Simulation summary

[r²SCAN+rVV10 with HSE06 band edges] MoTe2(0001) (P63/mmc) covered by RbTbSe2(10-14) (R-3m) (remark: 4f levels left out): ΔE_v (RbTbSe2 relative to MoTe2) = -0.0579 eV, ΔE_c (RbTbSe2 relative to MoTe2) = 1.27 eV
[r²SCAN+rVV10] P6/mmm YGa2(0001) on Fm-3m TiC(100): ideal work of separation = 2.26 J m-2, shortest interfacial contact distance = 2.47 angstrom, contact potential difference = -1.14 eV